NbON (Fdd2, orthorhombic)
functional: r²SCAN shifted to the HSE06 gap
RI at 589 nm (along a): 3.14
index of refraction for b-polarized light (589 nm): 3.48
index of refraction for c-polarized light (589 nm): 3.24

LiAgP2 (Cc, monoclinic)
functional: r²SCAN + spin-orbit coupling
spin splitting ΔEVB: 0.00 meV
conduction-electron spin splitting: 0.00 meV